With PBEsol, we obtain for CoRuSi2 (space group P2_1, #4) a volume of 11.9 A^3/atom. With PBE, we obtain for a sheet of CrTaSe4 (+1.6% uniaxial strain along a shortest lattice vector) a magnetic moment of 0.44 μ_B/atom. Calculations on HfO6Sr2Ti (space group Amm2, #38) ((001) plane strained biaxially by -2%) with PBE yield an energy relative to the unstrained structure of 11.06 meV atom⁻¹ and a mean in-plane stress (negative in compression) of -6.546 GPa. Calculations on Cu6S3SeTe2 (space group P3m1) with PBE yield a near-Fermi-level density of states (DOS, window half-width ≈ 0.4 eV) of 0.755 states/eV per atom. Calculations on MgN2Sn (space group R3m, #160) with PET-MAD-S 1.6 (machine-learned potential) yield an incompressibility of 125 GPa. Calculations on In3GaN4 (space group P3m1) with LDA yield a softest optical mode frequency at q = 0 (negative if unstable) of 65.06 1/cm. With PBEsol, we obtain for Si2TiZr (space group P2_1/m, #11) ((010) plane strained biaxially by -0.5%) a near-Fermi-level density of states (DOS, window half-width ≈ 0.2 eV) of 0.297 states/eV per atom. With LDA, we obtain for Co6NiPt (space group P-6m2, #187) ([0001] axis strained uniaxially by +1.6%) a magnetic moment of 1.35 μ_B/atom.